Computed values

YNi5 (P6/mmm) by DFT-PBE => theoretical bandgap energy 0.00 eV; vs measured: band gap 0 eV (Haucke compound, a metal, no gap)
tetragonal CoZrP₂ (#129), (100) surface, 5.4 Å film by DFT-PBE => theoretical bandgap energy 0.00 eV